Relaxed structures from a DFT study of the Si vacancy at the C core of the 90° Shockley partial in SiC (F-43m)

They can include metastable forms and reference structures, such as a clean host or a free molecule. Learned potentials proposed many of the starting structures, and made any amorphous part.

The defect in the perfect supercell (C288Si287, charge +2), relaxed in r2SCAN:
575
Lattice="16.0065 -15.0911 0 16.0065 15.0911 0 0 0 12.3218" pbc="T T T"
Si 21.351 -7.541 0.002
Si 17.788 -5.028 0
C 17.785 -3.143 0.001
C 23.107 -3.134 0.018
C 28.453 -3.138 0.007
Si 19.556 -2.511 0.005
C 19.562 -0.628 0.002
Si 21.336 0.005 0.004
Si 26.678 -0.01 0.002
C 21.341 1.886 0
Si 8.888 5.026 0.001
C 8.885 6.918 0.008
Si 14.231 12.582 0
Si 23.114 -4.999 0.053
Si 24.867 -2.52 0.053
Si 15.12 -12.575 1.538
C 15.12 -10.69 1.537
C 20.454 -10.688 1.539
Si 11.563 -10.063 1.537
Si 16.899 -10.06 1.538
C 11.563 -8.178 1.537
C 16.902 -8.173 1.538
C 22.231 -8.172 1.543
Si 8.005 -7.548 1.536
Si 13.341 -7.547 1.538
Si 18.678 -7.545 1.54
C 8.003 -5.662 1.536
C 13.342 -5.66 1.538
C 18.684 -5.658 1.539
Si 9.783 -5.032 1.537
Si 15.119 -5.03 1.539
C 4.443 -3.145 1.535
C 9.781 -3.144 1.537
C 15.117 -3.143 1.539
C 20.449 -3.142 1.548
Si 6.224 -2.516 1.536
Si 11.559 -2.516 1.537
Si 16.893 -2.514 1.541
C 0.886 -0.63 1.536
C 6.223 -0.628 1.536
C 11.558 -0.626 1.536
C 16.895 -0.628 1.539
C 22.229 -0.626 1.547
C 27.565 -0.629 1.543
Si 2.668 0 1.536
Si 8.002 -0.001 1.536
Si 13.336 0.002 1.535
Si 18.671 0.002 1.542
Si 24.005 -0.004 1.549
Si 29.348 0.004 1.54
C 2.667 1.887 1.537
C 8.002 1.89 1.536
C 13.335 1.895 1.53
C 18.674 1.887 1.538
C 24.013 1.877 1.538
C 29.346 1.884 1.538
Si 4.445 2.514 1.538
Si 9.779 2.515 1.536
Si 15.116 2.517 1.532
Si 20.452 2.516 1.54
Si 25.791 2.511 1.538
C 9.778 4.408 1.534
C 15.113 4.406 1.526
C 20.453 4.401 1.536
C 25.791 4.395 1.537
Si 6.222 5.028 1.541
Si 11.547 5.049 1.516
Si 16.895 5.031 1.53
Si 22.233 5.027 1.537
C 16.891 6.918 1.526
C 22.232 6.913 1.535
C 11.536 6.961 1.493
Si 18.674 7.545 1.53
Si 13.325 7.555 1.512
C 13.289 9.44 1.493
C 18.666 9.431 1.528
Si 15.096 10.066 1.515
Si 20.451 10.06 1.533
C 15.11 11.947 1.534
Si 16.895 12.577 1.535
Si 23.999 -7.55 1.551
C 23.999 -5.656 1.562
Si 20.454 -5.024 1.55
Si 25.743 -4.998 1.562
C 25.782 -3.135 1.561
Si 22.213 -2.502 1.562
Si 27.568 -2.503 1.551
C 16.007 -13.205 3.078
Si 17.786 -12.575 3.078
C 12.452 -10.691 3.078
C 17.787 -10.689 3.078
Si 14.231 -10.06 3.078
Si 19.563 -10.062 3.079
C 8.894 -8.178 3.077
C 14.232 -8.175 3.078
C 19.565 -8.174 3.081
Si 10.674 -7.547 3.077
Si 16.01 -7.545 3.079
Si 21.337 -7.547 3.085
C 10.673 -5.661 3.077
C 16.013 -5.659 3.08
C 21.341 -5.659 3.09
Si 7.114 -5.032 3.075
Si 12.451 -5.031 3.078
Si 17.788 -5.029 3.083
Si 23.105 -5.026 3.105
C 7.112 -3.145 3.076
C 12.449 -3.143 3.078
C 17.785 -3.143 3.083
C 23.119 -3.142 3.092
C 28.453 -3.143 3.079
Si 3.556 -2.516 3.075
Si 8.891 -2.517 3.077
Si 14.226 -2.514 3.079
Si 19.557 -2.512 3.089
Si 24.89 -2.502 3.104
C 3.555 -0.629 3.076
C 8.891 -0.628 3.076
C 14.226 -0.625 3.076
C 19.563 -0.628 3.083
C 24.899 -0.628 3.089
C 30.234 -0.629 3.078
Si 0.002 0.002 3.077
Si 5.334 -0.001 3.077
Si 10.669 0 3.076
Si 16.004 0.001 3.078
Si 21.337 0.005 3.088
Si 26.679 0.006 3.084
C 5.334 1.887 3.077
C 10.668 1.89 3.075
C 16.004 1.889 3.073
C 21.343 1.886 3.082
C 26.679 1.884 3.08
Si 7.112 2.512 3.077
Si 12.444 2.521 3.067
Si 17.783 2.516 3.076
Si 23.122 2.511 3.082
Si 28.459 2.517 3.079
C 7.113 4.403 3.078
C 12.441 4.418 3.057
C 17.783 4.403 3.071
C 23.123 4.395 3.078
Si 8.888 5.027 3.077
Si 14.225 5.034 3.062
Si 19.564 5.03 3.075
Si 24.902 5.027 3.078
C 8.89 6.919 3.079
C 14.217 6.924 3.052
C 19.561 6.916 3.071
Si 10.662 7.547 3.057
Si 16.002 7.547 3.062
Si 21.343 7.543 3.074
C 10.666 9.435 3.053
C 15.989 9.434 3.056
C 21.339 9.43 3.074
Si 12.445 10.068 3.057
Si 17.779 10.062 3.066
C 17.78 11.947 3.074
Si 14.23 12.581 3.076
Si 15.12 -12.574 4.618
C 15.12 -10.69 4.619
C 20.454 -10.689 4.619
Si 11.563 -10.061 4.619
Si 16.898 -10.06 4.619
C 11.563 -8.176 4.618
C 16.9 -8.174 4.62
C 22.233 -8.173 4.622
Si 8.005 -7.549 4.617
Si 13.342 -7.546 4.619
Si 18.675 -7.546 4.623
C 8.002 -5.662 4.616
C 13.343 -5.659 4.619
C 18.681 -5.659 4.627
C 24.014 -5.66 4.633
Si 9.782 -5.032 4.617
Si 15.121 -5.029 4.621
Si 20.453 -5.028 4.632
Si 25.779 -5.024 4.603
C 4.443 -3.145 4.615
C 9.78 -3.144 4.617
C 15.117 -3.142 4.62
C 20.454 -3.144 4.629
C 25.791 -3.148 4.633
Si 6.224 -2.517 4.616
Si 11.559 -2.516 4.618
Si 16.893 -2.514 4.622
Si 22.225 -2.511 4.633
Si 27.57 -2.509 4.619
C 0.888 -0.629 4.617
C 6.223 -0.629 4.617
C 11.558 -0.626 4.617
C 16.895 -0.627 4.619
C 22.232 -0.63 4.629
C 27.567 -0.631 4.621
Si 2.668 0 4.617
Si 8.001 -0.002 4.617
Si 13.335 0.002 4.615
Si 18.671 0.002 4.622
Si 24.008 -0.001 4.631
Si 29.348 0.003 4.618
C 2.668 1.887 4.618
C 8.002 1.887 4.617
C 13.335 1.894 4.61
C 18.673 1.888 4.618
C 24.013 1.88 4.626
C 29.347 1.885 4.619
Si 4.446 2.514 4.618
Si 9.779 2.512 4.615
Si 15.115 2.516 4.611
Si 20.452 2.517 4.621
Si 25.791 2.515 4.622
C 9.78 4.404 4.614
C 15.113 4.405 4.604
C 20.452 4.401 4.617
C 25.791 4.397 4.619
Si 6.222 5.027 4.618
Si 11.557 5.028 4.602
Si 16.895 5.031 4.609
Si 22.233 5.026 4.619
C 11.56 6.919 4.591
C 16.891 6.919 4.604
C 22.232 6.912 4.616
Si 7.998 7.541 4.62
Si 13.34 7.544 4.595
Si 18.674 7.545 4.61
C 13.337 9.432 4.591
C 18.666 9.432 4.608
Si 15.119 10.064 4.601
Si 20.451 10.06 4.613
C 15.115 11.947 4.614
Si 16.898 12.578 4.614
C 12.448 4.406 6.144
Si 14.231 5.026 6.144
C 14.23 6.915 6.136
Si 10.672 7.531 6.123
Si 16.012 7.544 6.144
C 10.691 9.418 6.133
C 16.002 9.431 6.144
Si 12.464 10.064 6.123
C 16.007 -13.205 6.158
Si 17.787 -12.575 6.158
C 12.452 -10.693 6.159
C 17.788 -10.689 6.159
Si 14.231 -10.061 6.159
Si 19.565 -10.061 6.159
C 8.894 -8.179 6.158
C 14.233 -8.175 6.16
C 19.57 -8.172 6.162
Si 10.673 -7.548 6.158
Si 16.01 -7.545 6.161
Si 21.344 -7.547 6.163
C 10.672 -5.661 6.158
C 16.014 -5.658 6.163
C 21.36 -5.659 6.176
Si 7.113 -5.032 6.156
Si 12.451 -5.031 6.159
Si 17.792 -5.029 6.168
Si 23.128 -5.024 6.171
C 7.112 -3.145 6.157
C 12.449 -3.143 6.158
C 17.786 -3.143 6.164
C 23.125 -3.147 6.176
C 28.456 -3.148 6.157
Si 3.557 -2.515 6.156
Si 8.891 -2.517 6.158
Si 14.226 -2.514 6.159
Si 19.559 -2.513 6.167
Si 24.896 -2.525 6.171
C 3.555 -0.629 6.157
C 8.89 -0.627 6.158
C 14.225 -0.625 6.157
C 19.563 -0.628 6.164
C 24.906 -0.645 6.175
C 30.234 -0.631 6.158
Si 0.002 0.002 6.156
Si 5.335 -0.001 6.157
Si 10.668 -0.001 6.157
Si 16.003 0.002 6.158
Si 21.339 0.003 6.166
Si 26.681 -0.001 6.162
C 5.335 1.887 6.158
C 10.668 1.89 6.156
C 16.003 1.89 6.154
C 21.342 1.885 6.162
C 26.679 1.879 6.162
Si 7.112 2.513 6.157
Si 12.447 2.513 6.152
Si 17.783 2.517 6.156
Si 23.122 2.508 6.166
Si 28.458 2.514 6.159
C 7.115 4.404 6.158
C 17.782 4.404 6.152
C 23.123 4.393 6.161
Si 8.89 5.026 6.153
Si 19.563 5.031 6.155
Si 24.901 5.026 6.16
C 8.896 6.919 6.157
C 19.56 6.917 6.152
Si 21.343 7.543 6.155
C 21.338 9.43 6.154
Si 17.787 10.062 6.15
C 17.781 11.947 6.155
Si 14.232 12.58 6.152
Si 25.81 -5.046 7.636
Si 15.119 -12.577 7.698
C 15.121 -10.691 7.699
C 20.458 -10.686 7.7
Si 11.562 -10.065 7.699
Si 16.899 -10.06 7.7
C 11.562 -8.179 7.699
C 16.904 -8.173 7.702
C 22.242 -8.169 7.702
Si 8.004 -7.548 7.697
Si 13.341 -7.547 7.699
Si 18.682 -7.544 7.704
C 8.002 -5.662 7.697
C 13.341 -5.66 7.7
C 18.695 -5.657 7.711
C 24.052 -5.664 7.737
Si 9.782 -5.032 7.698
Si 15.119 -5.03 7.701
Si 20.474 -5.025 7.717
C 25.807 -3.182 7.737
C 4.443 -3.144 7.697
C 9.78 -3.144 7.698
C 15.117 -3.142 7.7
C 20.456 -3.143 7.708
Si 6.224 -2.516 7.697
Si 11.559 -2.516 7.698
Si 16.893 -2.513 7.702
Si 22.223 -2.509 7.707
Si 27.571 -2.515 7.693
C 0.886 -0.63 7.698
C 6.223 -0.627 7.698
C 11.558 -0.626 7.698
C 16.894 -0.627 7.699
C 22.232 -0.632 7.708
C 27.566 -0.641 7.702
Si 2.668 0.001 7.698
Si 8.002 -0.001 7.698
Si 13.336 0 7.697
Si 18.67 0.003 7.701
Si 24.012 -0.022 7.716
Si 29.346 -0.002 7.696
C 2.668 1.887 7.698
C 8.003 1.891 7.698
C 13.336 1.892 7.694
C 18.672 1.888 7.698
C 24.015 1.865 7.71
C 29.346 1.88 7.699
Si 4.447 2.516 7.698
Si 9.78 2.513 7.697
Si 15.116 2.515 7.694
Si 20.451 2.516 7.7
Si 25.79 2.506 7.703
C 9.783 4.412 7.697
C 15.114 4.405 7.689
C 20.452 4.401 7.697
C 25.79 4.392 7.7
Si 6.226 5.032 7.697
Si 11.563 5.015 7.685
Si 16.897 5.03 7.692
Si 22.232 5.027 7.699
C 11.574 6.921 7.663
C 16.892 6.918 7.689
C 22.231 6.913 7.696
Si 8.004 7.542 7.693
Si 13.359 7.531 7.672
Si 18.676 7.545 7.692
C 13.34 9.418 7.662
C 18.669 9.432 7.693
Si 15.133 10.063 7.684
Si 20.453 10.06 7.695
C 15.109 11.943 7.696
Si 16.898 12.578 7.696
C 16.004 -13.21 9.239
Si 17.787 -12.575 9.239
C 12.45 -10.699 9.239
C 17.791 -10.688 9.24
Si 14.229 -10.064 9.239
Si 19.57 -10.056 9.24
C 8.894 -8.179 9.238
C 14.232 -8.177 9.239
C 19.582 -8.166 9.244
Si 10.672 -7.548 9.238
Si 16.01 -7.546 9.24
Si 21.36 -7.536 9.245
C 10.672 -5.661 9.238
C 16.013 -5.659 9.241
Si 7.114 -5.032 9.237
Si 12.45 -5.032 9.239
Si 17.789 -5.028 9.244
C 28.418 -3.179 9.239
C 7.112 -3.144 9.238
C 12.449 -3.144 9.239
C 17.785 -3.143 9.243
Si 3.558 -2.514 9.237
Si 8.892 -2.516 9.238
Si 14.226 -2.515 9.24
Si 19.558 -2.511 9.245
C 3.556 -0.627 9.238
C 8.891 -0.627 9.238
C 14.226 -0.626 9.238
C 19.562 -0.628 9.243
C 30.222 -0.644 9.238
Si 5.337 0.002 9.238
Si 10.669 -0.001 9.238
Si 16.004 0.001 9.239
Si 21.336 0.003 9.244
Si 26.675 -0.021 9.245
C 5.339 1.894 9.239
C 10.669 1.892 9.237
C 16.004 1.889 9.236
C 21.341 1.885 9.241
C 26.677 1.865 9.243
Si 7.117 2.519 9.239
Si 12.448 2.514 9.235
Si 17.783 2.516 9.237
Si 23.121 2.509 9.242
Si 28.455 2.506 9.239
C 7.124 4.42 9.239
C 12.446 4.413 9.231
C 17.783 4.403 9.233
C 23.122 4.394 9.239
Si 8.901 5.032 9.238
Si 14.232 5.028 9.23
Si 19.564 5.03 9.236
Si 24.901 5.026 9.239
C 14.224 6.92 9.226
C 19.562 6.917 9.234
C 8.912 6.965 9.239
Si 10.695 7.499 9.183
Si 16.011 7.543 9.229
Si 21.343 7.544 9.236
C 15.995 9.431 9.23
C 21.34 9.431 9.236
Si 12.503 10.054 9.182
Si 17.787 10.062 9.234
C 17.78 11.947 9.236
Si 14.23 12.568 9.238
Si 16.005 15.088 9.238
C 21.398 -5.651 9.268
Si 23.177 -4.996 9.276
C 23.112 -3.138 9.252
Si 24.886 -2.581 9.276
C 24.91 -0.685 9.267
Si 15.114 -12.583 10.779
C 15.118 -10.696 10.779
C 20.468 -10.673 10.78
Si 11.562 -10.065 10.779
Si 16.898 -10.062 10.779
C 11.562 -8.179 10.778
C 16.903 -8.174 10.78
C 22.275 -8.129 10.783
Si 8.005 -7.548 10.777
Si 13.341 -7.547 10.779
Si 18.68 -7.544 10.781
C 8.003 -5.662 10.777
C 13.341 -5.66 10.779
C 18.688 -5.657 10.783
C 24.231 -5.545 10.84
Si 9.782 -5.032 10.778
Si 15.119 -5.03 10.78
Si 20.461 -5.023 10.785
C 25.755 -3.391 10.84
C 4.443 -3.144 10.777
C 9.781 -3.144 10.778
C 15.117 -3.143 10.78
C 20.451 -3.141 10.788
Si 27.545 -2.579 10.806
Si 6.225 -2.516 10.777
Si 11.559 -2.516 10.779
Si 16.892 -2.514 10.782
Si 22.215 -2.504 10.791
C 27.54 -0.685 10.783
C 0.886 -0.63 10.778
C 6.224 -0.627 10.778
C 11.559 -0.626 10.778
C 16.894 -0.627 10.78
C 22.228 -0.629 10.787
Si 2.67 0.003 10.778
Si 8.002 0 10.778
Si 13.336 0.001 10.778
Si 18.67 0.002 10.782
Si 24.006 -0.011 10.784
Si 29.334 -0.022 10.781
C 2.671 1.891 10.778
C 8.003 1.893 10.778
C 13.336 1.893 10.775
C 18.673 1.887 10.778
C 24.012 1.872 10.781
C 29.337 1.866 10.779
Si 4.452 2.523 10.779
Si 9.78 2.514 10.777
Si 15.117 2.515 10.775
Si 20.451 2.516 10.78
Si 25.789 2.507 10.78
C 9.78 4.415 10.777
C 15.115 4.405 10.771
C 20.452 4.401 10.777
C 25.79 4.392 10.779
Si 6.241 5.05 10.782
Si 11.552 5.034 10.765
Si 16.897 5.03 10.773
Si 22.233 5.027 10.778
C 16.892 6.918 10.77
C 22.231 6.913 10.777
C 11.546 6.968 10.754
Si 13.342 7.543 10.764
Si 18.676 7.545 10.774
Si 8.056 7.588 10.807
C 13.286 9.428 10.753
C 18.668 9.432 10.774
Si 15.112 10.067 10.764
Si 20.453 10.06 10.776
C 15.106 11.944 10.776
Si 16.897 12.578 10.776
C 25.561 -4.87 11.168
C 10.509 9.547 12.155
C 16.007 -13.206 12.319
Si 17.787 -12.574 12.319
C 12.451 -10.697 12.318
C 17.79 -10.687 12.319
Si 14.23 -10.063 12.319
Si 19.568 -10.057 12.32
C 8.894 -8.179 12.318
C 14.232 -8.177 12.319
C 19.576 -8.169 12.32
Si 10.673 -7.548 12.318
Si 16.009 -7.546 12.32
C 10.672 -5.661 12.318
C 16.012 -5.659 12.32
C 21.363 -5.654 12.319
Si 7.114 -5.032 12.317
Si 12.45 -5.031 12.319
C 7.112 -3.144 12.318
C 12.449 -3.143 12.319
Si 3.557 -2.515 12.317
Si 8.892 -2.516 12.318
Si 14.226 -2.515 12.32
C 24.902 -0.651 12.318
C 3.555 -0.628 12.318
C 8.891 -0.626 12.318
C 14.226 -0.626 12.318
C 30.23 -0.632 12.32
Si 0 0.002 12.319
Si 5.335 0 12.318
Si 10.669 0 12.318
Si 16.004 0.001 12.32
C 5.336 1.89 12.319
C 10.669 1.893 12.316
C 16.005 1.889 12.316
C 26.678 1.872 12.319
Si 7.112 2.515 12.319
Si 12.445 2.52 12.312
Si 17.784 2.516 12.318
Si 23.12 2.511 12.32
Si 28.456 2.51 12.32
C 7.115 4.408 12.32
C 12.443 4.422 12.304
C 17.784 4.402 12.314
C 23.122 4.395 12.318
Si 14.228 5.033 12.308
Si 19.564 5.03 12.316
Si 24.901 5.026 12.318
C 14.219 6.923 12.302
C 19.562 6.916 12.314
Si 16.005 7.544 12.308
Si 21.343 7.543 12.316
Si 10.618 7.59 12.279
C 15.986 9.432 12.303
C 21.34 9.43 12.316
Si 12.391 10.096 12.278
Si 17.78 10.062 12.31
C 17.779 11.947 12.315
